Calculated properties

- fluorinated anatase TiO2(101), with 5.2 terminal F and 5.2 bridging F per nm², after adsorbing 6.9 HF per nm², 1.16 nm² cell: r2SCAN+rVV10 (remark: a rebuilt layer, which a real surface needn't reach; from a provisional projection) mean F-Ti ICOHP (added F bonded to 1 Ti) -5.85 eV, mean F-Ti bond order ICOBI (added F bonded to 1 Ti) 0.87